Computed values

With DFT-PBEsol, we obtain for substitutional Zn on the Si site in 4H-SiC (4H polytype, hexagonal (h) Si site, charge -1, 1 unpaired electron) (remark: its small supercell probably lowers the symmetry; rough, as its electronic state depends on the k-points) a minimum zinc–carbon separation r_min of 1.99 angstrom, a Zn–C distance to the 2nd nearest C atom of 2.01 angstrom and a Zn–C distance (3rd to 4th nearest C atoms) of 2.04 angstrom.